First-principles data

At the DFT-PBE level, Li2CaGeO4 (I-42m) (+4.5% biaxial strain in the (001) plane) shows an elastic strain energy of 18.65 meV per atom and a half-trace of the in-plane stress tensor (compression negative) of 5.634 GPa. According to PBE+D3, rhombohedral ordered In0.5Ga0.5N (R-3m, rhombohedral) (-2% biaxial strain in the (0001) plane) has an elastic strain energy of 12.99 meV per atom and a half-trace of the in-plane stress tensor (compression negative) of -9.472 GPa. At the GFN1-xTB (tight binding) level, α-Sn (Fd-3m) (-1% biaxial strain in the (001) plane) shows an elastic strain energy of 1.277 meV per atom and a half-trace of the in-plane stress tensor (compression negative) of -0.596 GPa. At the WC level, Si2GeSn (P-4m2) (-1% biaxial strain in the (001) plane) shows an elastic strain energy of 1.889 meV per atom and a half-trace of the in-plane stress tensor (compression negative) of -1.254 GPa. According to EAM (force field), tetragonal AgTi2 (I4/mmm, tetragonal) (+3% biaxial strain in the (001) plane, other dimensions held) has an elastic strain energy of 19.43 meV per atom and a half-trace of the in-plane stress tensor (compression negative) of 5.433 GPa. According to PET-OMat-S (machine-learned potential), trigonal AlSc2N3 (P-3m1, trigonal) (+3% biaxial strain in the (10-10) plane, other dimensions held) has an elastic strain energy of 28.14 meV per atom and a half-trace of the in-plane stress tensor (compression negative) of 13.35 GPa. At the DFT (r2SCAN) level, hexagonal AuLaGe (P63mc, hexagonal) (-0.8% uniaxial strain along [0001]) shows an elastic strain energy of 0.165 meV per atom and an axial stress under uniaxial loading (tensile positive) of -0.519 GPa. At the PBE+D3(BJ) level, fluorite-type SrCl2 (+3% biaxial strain in the (001) plane, other dimensions held) shows an elastic strain energy of 13.27 meV per atom and a half-trace of the in-plane stress tensor (compression negative) of 2.376 GPa. At the PBEsol+D3(BJ) level, trigonal AlSrSiH (P3m1, trigonal) (-0.75% biaxial strain in the (0001) plane) shows an elastic strain energy of 1.202 meV per atom and a half-trace of the in-plane stress tensor (compression negative) of -1.430 GPa. At the EAM (force field) level, MoSi2-type Ni2Ta (-1% uniaxial strain along [110]) (remark: doubtful: it relaxed to a cell whose proportions differ from the given one's by over 8%) shows an elastic strain energy of 0.571 meV per atom and an axial stress under uniaxial loading (tensile positive) of -1.381 GPa. According to rigid-ion Morse (force field), MgO (Fm-3m) (+3.38% shear strain between [001] and [110]) has an elastic strain energy of 3.572 meV per atom and a τ_shear of 3.555 GPa. According to DFT-PBEsol, hcp Zn (P63/mmc, hexagonal) (+1.2% uniaxial strain along [11-20]) (remark: doubtful: the k-mesh, or the interpolation on it, may be too coarse) has an elastic strain energy of 1.036 meV per atom and an axial stress under uniaxial loading (tensile positive) of 1.929 GPa.